(021)-oriented monoclinic CaSi₂Zn₂ surface in C2/m; r2SCAN+rVV10; work function φ 4.27 eV